First-principles data

formula & space group & system & method & remark & formation energy [eV] \\
\hline
CaY$_2$ZrAs$_4$ & P2/m, no. 10 & neutral $\mathrm{Ca_{Zr}}$, supercell size: 32 atoms, reference: pure elements & DFT-PBEsol & - & 0.97 \\
Ge$_3$SiC & C2/m, no. 12 & neutral $\mathrm{C_{Si}}$, supercell size: 30 atoms, reference: pure elements & DFT-HSE06 & doubtful: it includes the strain energy of another functional's geometry & 0.96 \\
Mg3RhZn8 & Cm & neutral Zn vacancy (site 1 of 4), 36-atom cell, from the pure elements & DFT-r2SCAN & - & 0.40 \\
Mo$_3$S$_3$Br & R$\bar{3}$, no. 148 & neutral $\mathrm{Mo_{Br}}$, supercell size: 28 atoms, reference: pure elements & DFT-HSE06 & doubtful: it includes the strain energy of another functional's geometry & 4.90 \\
Y$_2$Sc$_2$GaN$_5$ & R$\bar{3}$m, no. 166 & neutral $\mathrm{Sc_{i}}$, supercell size: 30 atoms, reference: pure elements & DFT-HSE06 & doubtful: it includes the strain energy of another functional's geometry & 1.51 \\
Y$_2$ScAlN$_4$ & I$\bar{4}$, no. 82 & neutral $\mathrm{Sc_{Y}}$ (site 1 of 2), supercell size: 40 atoms, reference: pure elements & MS2 & doubtful: it includes the strain energy of another functional's geometry & -0.16 \\
Ru3IrCu2Al6 & P4/mmm & neutral Ir vacancy, 48-atom cell, from the pure elements & PET-MAD-S 1.6 (machine-learned potential) & - & 1.71 \\
Pb$_3$SnS$_4$ & Amm2, no. 38 & neutral $\mathrm{S_{Pb}}$ (site 1 of 2), supercell size: 24 atoms, reference: pure elements & rev-vdW-DF2 & - & 2.49 \\
stishovite (silicon(IV) oxide) & P4$_2$/mnm, no. 136 & neutral $\mathrm{V_{O}}$, in the oxygen-rich limit, using a cell of 24 atoms & r2SCAN+D3(BJ) & doubtful: it includes the strain energy of another functional's geometry & 7.10 \\
Sr$_2$Rh$_3$AgSb$_4$ & P$\bar{4}$m2, no. 115 & neutral $\mathrm{V_{Rh}}$ (4-fold site), supercell size: 30 atoms, reference: pure elements & PET-MAD-S 1.6 (machine-learned potential) & - & 0.17 \\
Ni5CuGe2 & Pbam & neutral Ni-on-Cu antisite, 32-atom cell, from the pure elements & vdW-DF2 & doubtful: it includes the strain energy of another functional's geometry & -0.63 \\
Hf$_2$Ti$_6$C$_5$ & Cm, no. 8 & neutral $\mathrm{V_{Hf}}$ (3-fold site), supercell size: 26 atoms, reference: pure elements & r2SCAN+SOC & doubtful: it includes the strain energy of another functional's geometry & 4.26 \\
Ti$_2$WCu & P4/mmm, no. 123 & neutral $\mathrm{V_{Ti}}$, supercell size: 32 atoms, reference: pure elements & DFT-PBEsol & - & 3.32 \\
ordered ZnS$_{0.125}$Se$_{0.875}$ & Cm, no. 8 & neutral $\mathrm{S_{Se}}$ (site 5 of 5), supercell size: 32 atoms, reference: pure elements & DFT-HSE06 & - & -0.16 \\
Mg$_4$IrPtSi$_2$ & P$\bar{6}$m2, no. 187 & neutral $\mathrm{V_{Si}}$ (next to 3 Pt), supercell size: 32 atoms, reference: pure elements & DFT-PBEsol & doubtful & 1.82 \\
CuH$_3$NCl & I2$_1$3, no. 199 & neutral $\mathrm{V_{Cl}}$, supercell size: 48 atoms, reference: pure elements & mBEEF & doubtful: it includes the strain energy of another functional's geometry & 3.85 \\
Ba$_2$Au$_3$Sn$_4$As & P$\bar{4}$m2, no. 115 & neutral $\mathrm{As_{Sn}}$ (site 3 of 3), supercell size: 30 atoms, reference: pure elements & DFT (LDA) & doubtful: it includes the strain energy of another functional's geometry & 0.41 \\
Nb$_4$SnC$_2$S & P$\bar{6}$m2, no. 187 & neutral $\mathrm{V_{Sn}}$, supercell size: 32 atoms, reference: pure elements & BEEF-vdW & doubtful: it includes the strain energy of another functional's geometry & 1.61 \\
Pd$_5$SnSe & P4/mmm, no. 123 & neutral $\mathrm{V_{Se}}$, supercell size: 28 atoms, reference: pure elements & DFT-PBEsol & - & 1.50 \\
Mg4Zn4S5Se3 & P3m1 & neutral Se vacancy (site 3 of 3), 48-atom cell, from the pure elements & r2SCAN+rVV10 & - & 4.00 \\
Ca$_2$PtPdSn$_4$ & Amm2, no. 38 & neutral $\mathrm{V_{Pd}}$, supercell size: 32 atoms, reference: pure elements & DFT-r2SCAN & - & 1.89 \\
Y$_6$GaBi$_2$ & P$\bar{6}$2m, no. 189 & neutral $\mathrm{V_{Y}}$ (11-fold site), supercell size: 27 atoms, reference: pure elements & PET-OMat-S (machine-learned potential) & - & 1.63 \\
Na$_4$TcO$_5$ & I4, no. 79 & neutral $\mathrm{V_{Na}}$, supercell size: 30 atoms, reference: pure elements & DFT-HSE06 & doubtful: it includes the strain energy of another functional's geometry & 1.55 \\
La$_5$CoSn & P4/mmm, no. 123 & neutral $\mathrm{Co_{Sn}}$, supercell size: 28 atoms, reference: pure elements & DFT-PBEsol & - & 3.48 \\
MgAu2Sn & P4/mmm & neutral Mg-on-Sn antisite, 32-atom cell, from the pure elements & DFT (LDA) & doubtful: it includes the strain energy of another functional's geometry & -0.77 \\
Au4Zn3In & P4/mmm & neutral Zn vacancy (site 1 of 3), 32-atom cell, from the pure elements & DFT-r2SCAN & - & 0.32 \\
PdAuIn$_4$ & P4/mmm, no. 123 & neutral $\mathrm{Pd_{Au}}$, supercell size: 24 atoms, reference: pure elements & DFT (LDA) & doubtful: it includes the strain energy of another functional's geometry & -0.49 \\
ordered Mg$_{0.5}$Zn$_{0.5}$Se & Cm, no. 8 & neutral $\mathrm{V_{Mg}}$ (site 2 of 4), supercell size: 32 atoms, reference: pure elements & PET-OMat-S (machine-learned potential) & - & 4.41 \\
Ca$_2$MnBr$_6$ & - & neutral $\mathrm{V_{Ca}}$ in a sheet, supercell size: 27 atoms, reference: pure elements & DFT-PBEsol & - & 6.13 \\
SrSnS2F & P4/nmm & neutral S-on-Sn antisite, 40-atom cell, from the pure elements & DFT-PBEsol & doubtful & 1.66 \\
nickel cyanamide & Cmcm, no. 63 & neutral $\mathrm{V_{Ni}}$, supercell size: 32 atoms, reference: pure elements & BEEF-vdW & doubtful: it includes the strain energy of another functional's geometry & 1.13 \\
Ta$_4$Al$_2$CN & P$\bar{3}$m1, no. 164 & neutral $\mathrm{N_{i}}$, supercell size: 32 atoms, reference: pure elements & r2SCAN+D3(BJ) & - & -1.50 \\